HSE06 predicts that Mg5BeNiSe8 [Immm, #71] has a mass per unit volume of 4.477 g/cm^3, a mean nearest-neighbour (NN) spacing of 2.524 Å, a length of lattice vector a of 7.344 Å, a lattice parameter b of 7.655 Å, a c lattice constant of 10.83 Å and a mean first-shell distance ⟨R⟩ for the Se site of 2.646 Å.
r2SCAN gives BaMo2O5 [C2/m, #12] a mass per unit volume of 6.686 g/cm^3, a mean nearest-neighbour (NN) spacing of 2.053 Å, a length of lattice vector a of 16.96 Å, a lattice parameter b of 4.042 Å, a c lattice constant of 9.074 Å and an angle between the a and c axes of the conventional cell of 101.4 degrees.
HSE06+D3 predicts that ScSiS3 [R-3, #148] has a mass per unit volume of 2.593 g/cm^3, a mean nearest-neighbour (NN) spacing of 2.231 Å, a length of lattice vector a of 6.189 Å, a c lattice constant of 19.60 Å and a mean first-shell distance ⟨R⟩ for the S site of 2.135 Å.
PBEsol predicts that Zr2Cr2AlC3 [P6_3/mmc, #194] has a mass per unit volume of 5.895 g/cm^3, a mean nearest-neighbour (NN) spacing of 2.188 Å, a length of lattice vector a of 3.141 Å, a c lattice constant of 23.05 Å and a mean distance d_avg of the 6 nearest atoms from the Zr site of 2.314 Å.
PBEsol predicts that La2Co2SiGeP2 [P2_1/m, #11] ((010)-layered antiferromagnetic order) has a mass per unit volume of 6.244 g/cm^3 and a mean nearest-neighbour (NN) spacing of 2.441 Å.
r2SCAN gives NbW4Co5 [P4/mmm] a mass per unit volume of 14.11 g/cm^3, a mean nearest-neighbour (NN) spacing of 2.584 Å, a length of lattice vector a of 3.167 Å, a c lattice constant of 13.17 Å and a mean distance d_avg of the 8 nearest atoms from the Co site of 2.596 Å.
r2SCAN gives BaSrIrO4 [I4mm, #107] a mass per unit volume of 7.758 g/cm^3 and a mean nearest-neighbour (NN) spacing of 2.173 Å.
r2SCAN predicts that FeAlGe [P4_2/mmc, #131] has a mass per unit volume of 5.970 g/cm^3, a mean nearest-neighbour (NN) spacing of 2.414 Å, a length of lattice vector a of 4.018 Å, a c lattice constant of 5.358 Å and a minimum nearest-neighbour distance for Fe of 2.414 Å.
r2SCAN gives Ga8N3Sb5 [P3m1] a mass per unit volume of 5.725 g/cm^3, a mean nearest-neighbour (NN) spacing of 2.285 Å, a length of lattice vector a of 3.968 Å, a c lattice constant of 25.71 Å and a mean distance d_avg of the 4 nearest atoms from the N site of 2.216 Å.
r2SCAN predicts that Cu7PtIn [Imm2] has a mass per unit volume of 10.71 g/cm^3, a mean nearest-neighbour (NN) spacing of 2.549 Å, a length of lattice vector a of 3.743 Å, a lattice parameter b of 7.902 Å, a c lattice constant of 7.912 Å and a mean distance d_avg of the 12 nearest atoms from the Pt site of 2.644 Å.
r2SCAN predicts that CoAuCuBi3 [P-3m1] has a mass per unit volume of 12.00 g/cm^3, a mean nearest-neighbour (NN) spacing of 2.696 Å, a length of lattice vector a of 4.338 Å, a c lattice constant of 16.07 Å and a mean distance d_avg of the 6 nearest atoms from the Bi site of 2.844 Å.
PBEsol predicts that AlPS2Se2 [P1, #1] has a mass per unit volume of 3.261 g/cm^3, a mean nearest-neighbour (NN) spacing of 2.151 Å, a length of lattice vector a of 5.670 Å, a lattice parameter b of 5.679 Å, a c lattice constant of 5.881 Å and a mean distance d_avg of the 4 nearest atoms from the Al site of 2.346 Å.